Computed values

Calculations on HfN (P6$_3$/mmc, hexagonal) (biaxial ε$_∥$ = -1.5%, (0001) plane) with PBEsol yield a calculated bandgap energy of 0.00 eV. Experiment gives unstrained HfN (Fm-3m) a band gap of 0 eV (a metal, no gap).
Calculations on TlAuSnF6 (P3m1) with PBEsol yield an electron band mass of 1.35 m_e.
With PET-OMat-S (machine-learned potential), we obtain for RuNiAl$_2$ (P4/mmm, tetragonal) a C44 of 104.7 GPa.
Calculations on ordered Hf$_{0.5}$Zr$_{0.5}$O$_2$ (P-4m2, tetragonal) (biaxially strained by +3% in the (100) plane, cell otherwise fixed) with HSE06 yield a calculated direct band gap of 5.882 eV.
Calculations on YGa$_4$BN$_6$ (P3m1, trigonal) with MACE-MPA-0 (machine-learned potential) yield a formation enthalpy of -0.47 eV/atom.
With PET-OMat-S (machine-learned potential), we obtain for Mn9PtNi2 (P4/mmm) (remark: not the ground state) a bulk modulus B$_0$ of 147 GPa.
With PBEsol, we obtain for Pb2SeS (P-4m2) (remark: doubtful: the gap is so narrow that the bands may be inverted) a harmonic mean of the directional hole effective masses of 0.557 m_e.
Calculations on B$_3$PSb$_2$ (P3m1, trigonal) (biaxial ε$_∥$ = -1%, (0001) plane) with PBEsol yield an ε$_{zz}$ (z normal to the (0001) plane) of 0.292 %.